Calculated properties

transition-state theory on r2SCAN+rVV10 predicts that the ligand transfer F* + TiCl4 → Cl* + TiFCl3, which hands Cl to the added Al atom (originally bonded to 5 F) on (01-12) face of α-AlF3 after addition of one AlF3 formula unit (periodic surface cell, 1.92 nm² in area) (remark: this method missed its lab check on barriers; a higher saddle may lie on the way; a lower path may exist; the barrier may be largely the molecule's release from another site) has a log10 k (k in s⁻¹) at 150 °C, starting from the adsorbed state of -7.7, a log10 k (k in s⁻¹) at 250 °C, starting from the adsorbed state of -3.6 and a log10 k (k in s⁻¹) at 350 °C, starting from the adsorbed state of -0.8.

transition-state theory on optB88-vdW//r2SCAN+rVV10 predicts that the reaction [C2H5O]* + HfCl4 → Cl* + [C2H5O]HfCl3 at a full inhibitor layer of ethanol (bound by EtOH → C2H5O* + ½ H2; 5.9 per nm²), less one molecule per cell, on bare Mo(110) (1.54 nm² cell, gas at 10 Pa) (remark: not checked against measurements; from a constrained structure, not a true saddle; its electronic state is in doubt; the reference layer relaxed to a lower form; the top may be a constrained point on the way into the layer; with estimated vibrations) has a log10(net TOF / s⁻¹) at 150 °C, without competing reactions of -5.0, a log10(net TOF / s⁻¹) at 250 °C, without competing reactions of -4.1 and a log10(net TOF / s⁻¹) at 350 °C, without competing reactions of -3.3.